Formula	Space group	Case	Method	Result
Mg2Pt3Si	R-3m	neutral Pt-on-Mg antisite, 24-atom cell	vdW-DF3-opt2	near-Fermi-level density of states (DOS, window half-width ≈ 0.4 eV) 0.282 states/eV per atom
Cu8Ge	I4/mmm	(100)-oriented surface, d_slab = 11.4 Å	r2SCAN meta-GGA	mean nearest-neighbor separation 2.472 Å; height difference between the highest and lowest nuclei in the film 9.934 Å; shortest interatomic distance 2.411 Å
NiPt	I41/amd	(001)-oriented surface, d_slab = 7.6 Å	DFT-LDA	surface formation energy 2.61 J m-2
BaNi4O8	R-3m	S dopant on a Ni site (site 1 of 2), 1-in-8 replacement	GGA-PBEsol	substitution energy E_sub 0.06 eV